Simulation summary

Formula, System, Method, Remark, Result
reaction Mo(cyclo[CCHCHCHCHCH])(C6H6)* → Mo(C6H6)* + cyclo[CCHCHCHCHCH]* on Si-terminated hexagonal MoSi2(10-11), -, harmonic transition-state theory on RPBE//rev-vdW-DF2, -, "log10 kf(200 °C) in s⁻¹ 12.9; log10 kf(300 °C) in s⁻¹ 12.9; log10 kf(400 °C) in s⁻¹ 12.8; log10 of the reverse rate constant in s⁻¹ at 300 °C, per site at unit coverages 1.6"
reaction Ru(C6H6)(chd)* → Ru(cyclo[CH2CHCHCHCHCH])(C6H6)* + H* on Ru(0001) precovered with 7.5 NH per nm², "1.59 nm² cell, chd: 1,3-cyclohexadiene", harmonic transition-state theory on r²SCAN+rVV10//rev-vdW-DF2, "the same calculation in rev-vdW-DF2 missed its lab check on clean surfaces' barriers; may be too fast, as any rise to the separated fragments isn't counted", log10 kf(200 °C) in s⁻¹ 5.2; log10 kf(300 °C) in s⁻¹ 6.5; log10 kf(400 °C) in s⁻¹ 7.5
fragmentation of adsorbed Si₃H₈ into SiH₃SiH₂ and SiH₃ adspecies on Si-terminated Mo₃Si(110), -, harmonic transition-state theory on rev-vdW-DF2, this method missed its lab check on barriers; an earlier saddle may be higher; it probably has a faster way to split, log10 kf(200 °C) in s⁻¹ 7.8; log10 kf(300 °C) in s⁻¹ 8.7; log10 kf(400 °C) in s⁻¹ 9.4; log10 of the reaction probability per gas-surface collision at 300 °C 0.0
reaction H2O* + O* → 2 OH* on Mo(110) precovered with 10.7 O per nm², lateral cell area: 1.12 nm², harmonic transition-state theory on optB88-vdW//rev-vdW-DF2, the same calculation in rev-vdW-DF2 missed its lab check on clean surfaces' barriers; the layer rearranges into a lower form than its reference; the layer has a lower arrangement that the search missed, "common logarithm of the rate constant of the forward reaction in s⁻¹ per site, at 200 °C and unit coverages 9.0; common logarithm of the rate constant of the forward reaction in s⁻¹ per site, at 300 °C and unit coverages 9.6; common logarithm of the rate constant of the forward reaction in s⁻¹ per site, at 400 °C and unit coverages 10.0"
the reaction SiCl4* → SiCl3* + Cl* on Ir(111), -, harmonic transition-state theory on RPBE//rev-vdW-DF2, "the saddle is mainly another motion than the bond's breaking; the reactant is unbound in this method, so this means little", log10 kf(200 °C) in s⁻¹ 0.9; log10 kf(300 °C) in s⁻¹ 2.9; log10 kf(400 °C) in s⁻¹ 4.3
elementary step CH₂CHCH* + * → CHCHCH* + H* on Cu(111), -, harmonic transition-state theory on optB88-vdW//rev-vdW-DF2, the same calculation in rev-vdW-DF2 missed its lab check on barriers, "log10 kf(200 °C) in s⁻¹ 2.8; log10 kf(300 °C) in s⁻¹ 4.6; log10 kf(400 °C) in s⁻¹ 5.9; log10 of the reverse rate constant in s⁻¹ at 300 °C, per site at unit coverages 8.1"
"H atom transfer from adsorbed CH₃OH to the Al-terminated RuAl(100) surface, leaving CH₂OH*", -, harmonic transition-state theory on rev-vdW-DF2, this method missed its lab check on barriers, "log10 kf(200 °C) in s⁻¹ -1.6; log10 kf(300 °C) in s⁻¹ 0.8; log10 kf(400 °C) in s⁻¹ 2.5; log10 of the reverse rate constant in s⁻¹ at 300 °C, per site at unit coverages -0.1; log10 of the reaction probability per gas-surface collision at 300 °C -9.1"
the reaction acac* → CH3CCHC(CH3)O* + O* on Al-terminated θ-CuAl2(001), acac: acetylacetonate, harmonic transition-state theory on optB88-vdW//rev-vdW-DF2, the same calculation in rev-vdW-DF2 missed its lab check on barriers; the surface itself rearranges, log10 kf(200 °C) in s⁻¹ 12.2; log10 kf(300 °C) in s⁻¹ 12.4; log10 kf(400 °C) in s⁻¹ 12.6